Calculated properties

CH<sub>3</sub>C(CH<sub>2</sub>)CH<sub>3</sub>/Ru(10-11) was studied in rev-vdW-DF2 (remark: this method missed its lab check), where its E<sub>ads</sub> (negative if bound) equals -1.59 eV and its ΔE<sub>form</sub> (ref. CH<sub>4</sub>(g) and H<sub>2</sub>(g)) equals 1.71 eV.